Computed values

According to DFT (PBEsol), AuCu3-type Ga3Sc (constrained to the ScAl3 lattice) (remark: doubtful) has a mean Fermi speed of 6.245 10⁵ m/s.
According to DFT (r2SCAN), beta-CuPd has a mean Fermi speed of 4.219 10⁵ m/s, a directionally averaged bare plasma frequency of 6.027 eV and an orientationally averaged ρλ figure of merit of 9.524 10⁻¹⁶ Ω m².
At the DFT (PBE) level, L12 GeNi3 (at p = 4 GPa) shows a mean Fermi speed of 1.666 10⁵ m/s.
In experiments on Ag (Fm-3m), the plasma energy is 9.2 eV (optical constants). At the WC level, Ag (Fm-3m) shows a mean Fermi speed of 14.12 10⁵ m/s, a directionally averaged bare plasma frequency of 9.198 eV and an orientationally averaged ρλ figure of merit of 8.372 10⁻¹⁶ Ω m².
According to rSCAN, AgAl (P-3m1) (remark: doubtful) has a mean Fermi speed of 7.180 10⁵ m/s.
According to vdW-DF-cx, Cu3Ni (Pm-3m) (remark: doubtful) has a mean Fermi speed of 4.406 10⁵ m/s.
At the DFT (r2SCAN) level, Bi3La (Pm-3m) (remark: doubtful) shows a mean Fermi speed of 8.479 10⁵ m/s.
According to DFT (PBEsol), RuCu2Al (F-43m) (on the lattice of NiCu2Al) has a mean Fermi speed of 5.556 10⁵ m/s, a directionally averaged bare plasma frequency of 5.004 eV and an orientationally averaged ρλ figure of merit of 12.48 10⁻¹⁶ Ω m².